| formula | case | functional | mean C–Ru bond distance between adsorbate and surface [Å] | mean N–Ru bond distance between adsorbate and surface [Å] | mean Bader charge of the largest adsorbed fragment of a molecule [e] | Δμ per cell vs. the uninhibited surface (positive for positive end outward) [e Å] |
|---|---|---|---|---|---|---|
| Ru (0001), bare | inhibitor layer of butylamine (bound by BuNH2 → C4H10N* + ½ H2), grafting density 0.6 molecules/nm², 1.57 nm² simulation cell | r2SCAN+rVV10 | 2.30 | 2.19 | -0.15 | 0.78 |